At the ωB97X-D3(BJ) level, gaseous BCl3⁺ (doublet, cation of: boron trichloride) shows a harmonic normal-mode frequency no. 1 of 6 counted from the lowest of 230 cm^-1, a harmonic normal-mode frequency no. 2 of 6 counted from the lowest of 241 cm^-1, a harmonic normal-mode frequency no. 3 of 6 counted from the lowest of 384 cm^-1, a harmonic normal-mode frequency no. 4 of 6 counted from the lowest of 489 cm^-1, a harmonic normal-mode frequency no. 5 of 6 counted from the lowest of 680 cm^-1 and a harmonic normal-mode frequency no. 6 of 6 counted from the lowest of 1173 cm^-1.